DFT results

With r2SCAN on HSE06 geometries, we obtain for a pair made of a vacancy on the oxygen sublattice and a tungsten-on-hafnium substitution in ordered Hf₀.₅Zr₀.₅O₂ (space group Pc, monoclinic) (polar orthorhombic phase, Hf and Zr in alternate (001) planes, charge +1, spin 1/2, on the O site with 2 Hf and 2 Zr at a mean 2.19 Å, about C1 symmetry, nucleus: O with 1 W at 1.94 Å, 1 Hf at 2.19 Å and 1 Zr at 2.21 Å, 1.94 Å from the atom with the most spin) (remark: in a test radical the isotropic part was over 25% off the all-electron value) a ¹⁷O A_iso of -4.98 MHz and an A_dip(¹⁷O) (A∥ = A_iso + 2A_dip) of -6.93 MHz.
With RPBE//rev-vdW-DF2, we obtain for the reaction Mo(N(CH3)2)4* → Mo(CH3NCH2)(N(CH3)2)3* + H* on Mo(321) precovered with 5.4 Al per nm² (1.67 nm² cell) a transition-state energy relative to the gas-phase reactant of 0.64 eV.